Computed values

Compound  Space group  System  Method  Lattice thermal conductivity within one 100 nm grain (a) [W/(m K)]  Lattice thermal conductivity within one 100 nm grain (b) [W/(m K)]  Lattice thermal conductivity within one 100 nm grain (c) [W/(m K)]
NbLiO2  R3m  at 300 K  DFT-r2SCAN  20  20  4.4
MnSiB2O6  R-3  at 600 K  r2SCAN+U  7.2  7.2  3.4